When the reaction Cu(P(CH3)3)Cp(g) + 1/6 (CH3)3CNH2(g) → Cu(s) + CpH(g) + P(CH3)3(g) + 1/6 CH3CCH(g) + 1/6 HCN(g) is calculated with ωB97M-V with measured sublimation enthalpies (remark: this method missed its lab check), the 298 K reaction enthalpy is 0.56 eV.
When the reaction 5 MoH2Cp2(g) + 6 SiH2I2(g) → Mo5Si3(s) + 10 CpH(g) + 3 SiI4(g) + 6 H2(g) is calculated with ωB97M(2) with measured sublimation enthalpies and rev-vdW-DF2's formation energy of the solid (remark: the same calculation in ωB97M-V missed its lab check), the 298 K reaction enthalpy is -2.17 eV.
When the reaction Ru(hfac)2(CO)2(g) + 7/2 O2(g) → Ru(s) + 5 CF2O(g) + CO2(g) + 6 CO(g) + 2 HF(g) (hfac: hexafluoroacetylacetonate) is calculated with ωB97M(2) with measured sublimation enthalpies (remark: the same calculation in ωB97M-V missed its lab check), the 298 K reaction enthalpy is -10.64 eV.
We ran CCSD(T) with measured sublimation enthalpies on the reaction Ni(Me-amd)2(g) + 2 SiH(CH3)3(g) → Ni(s) + 2 [CH3][N]1[SiH]2[N]([CH3])[C]12[CH3](g) + 3 C2H6(g) (Me-amd: N,N'-dimethylacetamidinate) and found that its 298 K reaction enthalpy is 1.89 eV.
We ran ωB97M(2) with measured sublimation enthalpies and rev-vdW-DF2's formation energy of the solid on the reaction 5 Ti(N(CH3)2)2Cl2(g) + 22 SiHCl3(g) → Ti5Si3(s) + 19 SiCl4(g) + 10 CH3NCH2(g) + 16 H2(g) (remark: the same calculation in ωB97M-V missed its lab check) and found that its 298 K reaction enthalpy is 13.62 eV.
We ran ωB97M(2) with measured sublimation enthalpies and rev-vdW-DF2's formation energy of the solid on the reaction MoI4(g) + 4 SiH3Cl(g) → MoSi2(s) + 2 SiCl2(g) + 6 H2(g) + 2 I2(g) (remark: the same calculation in ωB97M-V missed its lab check) and found that its 298 K reaction enthalpy is 1.87 eV.
When the reaction 9/2 [Cu(iPr-amd)]2(g) + 9 [Al(CH3)2Cl]2(g) → Cu9Al4(s) + 9 Al(iPr-amd)Cl2(g) + 5 Al(CH3)3(g) + 21 CH3(g) (iPr-amd: N,N'-diisopropylacetamidinate) is calculated with ωB97M-V with measured sublimation enthalpies and rev-vdW-DF2's formation energy of the solid (remark: this method missed its lab check), the 298 K reaction enthalpy is 27.80 eV.
We ran ωB97M(2) with measured sublimation enthalpies and rev-vdW-DF2's formation energy of the solid on the reaction Co(iPr-dad)2(g) + 2/3 Si3H8(g) → CoSi2(s) + 4 CH3CCH(g) + 4 HCN(g) + 26/3 H2(g) (iPr-dad: 1,4-diisopropyl-1,4-diazabutadiene) (remark: the same calculation in ωB97M-V missed its lab check) and found that its 298 K reaction enthalpy is 11.67 eV.
When the reaction Rh(acac)(CO)2(g) + 1/2 CH3OH(g) → Rh(s) + Hacac(g) + 1/2 HCHO(g) + 2 CO(g) (Hacac: acetylacetone (enol), acac: acetylacetonate) is calculated with ωB97M(2) with measured sublimation enthalpies (remark: the same calculation in ωB97M-V missed its lab check), the 298 K reaction enthalpy is 1.08 eV.
We ran ωB97M-V with measured sublimation enthalpies on the reaction Ir(hfac)(CO)2(g) + 5 NH3(g) → Ir(s) + 2 CO2(g) + 5 HCN(g) + 5/2 H2(g) + 6 HF(g) (hfac: hexafluoroacetylacetonate) (remark: this method missed its lab check) and found that its 298 K reaction enthalpy is 4.46 eV.
When the reaction Co(iPr-dad)2(g) + 10 H2(g) → Co(s) + 4 HCN(g) + 12 CH4(g) (iPr-dad: 1,4-diisopropyl-1,4-diazabutadiene) is calculated with ωB97M(2) with measured sublimation enthalpies (remark: the same calculation in ωB97M-V missed its lab check), the 298 K reaction enthalpy is -3.95 eV.
When the reaction 6 AlH3(N(CH3)3)(g) + 1/2 [ScCl3]2(g) → Al3Sc(s) + 3 AlCl(g) + 6 N(CH3)3(g) + 9 H2(g) is calculated with CCSD(T) with measured sublimation enthalpies and rev-vdW-DF2's formation energy of the solid, the 298 K reaction enthalpy is 5.51 eV.
We ran ωB97M(2) with measured sublimation enthalpies and rev-vdW-DF2's formation energy of the solid on the reaction Cu(hfac)(vtms)(g) + 7/2 [AlH(CH3)2]2(g) → CuAl2(s) + Al(hfac)(CH3)2(g) + 4 Al(CH3)3(g) + vtms(g) + 7/2 H2(g) (hfac: hexafluoroacetylacetonate, vtms: vinyltrimethylsilane, SiC5H12) (remark: the same calculation in ωB97M-V missed its lab check) and found that its 298 K reaction enthalpy is 0.08 eV.
We ran ωB97M-V with measured sublimation enthalpies and rev-vdW-DF2's formation energy of the solid on the reaction Ni(dmap)2(g) + 3 SiH2I2(g) → NiSi(s) + 2 SiI3OCH(CH2N(CH3)2)(CH3)(g) + 3 H2(g) (dmap: 1-dimethylamino-2-propoxide) (remark: this method missed its lab check) and found that its 298 K reaction enthalpy is -4.04 eV.
When the reaction TiF4(g) + Si3H8(g) → TiSi2(s) + SiF4(g) + 4 H2(g) is calculated with CCSD(T) with measured sublimation enthalpies and rev-vdW-DF2's formation energy of the solid, the 298 K reaction enthalpy is -2.94 eV.
When the reaction RuCp2(g) + 6 AlH3(N(CH3)3)(g) → RuAl6(s) + 6 N(CH3)3(g) + 5 C2H4(g) + 4 H2(g) is calculated with ωB97M-V with measured sublimation enthalpies and rev-vdW-DF2's formation energy of the solid (remark: this method missed its lab check), the 298 K reaction enthalpy is -1.14 eV.
We ran ωB97M-V with measured sublimation enthalpies on Mo(C6H6)2 (g) + 15 O2 (g) = Mo (s) + 12 CO2 (g) + 6 H2O (g) (remark: this method missed its lab check) and found that its 298 K reaction enthalpy is -66.31 eV.
When the reaction Ni(dmap)2(g) + 9/2 AlH3(N(CH3)3)(g) → NiAl3(s) + 3/2 AlH2(dmap)(g) + 1/2 Hdmap(g) + 9/2 N(CH3)3(g) + 5 H2(g) (Hdmap: 1-dimethylamino-2-propanol, dmap: 1-dimethylamino-2-propoxide) is calculated with CCSD(T) with measured sublimation enthalpies and rev-vdW-DF2's formation energy of the solid, the 298 K reaction enthalpy is -2.74 eV.
We ran ωB97M(2) with measured sublimation enthalpies and rev-vdW-DF2's formation energy of the solid on the reaction ScCp2Cl(g) + 1/2 Si2H6(g) → ScSi(s) + 2 CpH(g) + HCl(g) (remark: the same calculation in ωB97M-V missed its lab check) and found that its 298 K reaction enthalpy is 2.48 eV.